DFT results

compound  symmetry  functional  shortest interatomic contact [angstrom]
Ti₄CO₅  C2/m  DFT (r2SCAN)  1.906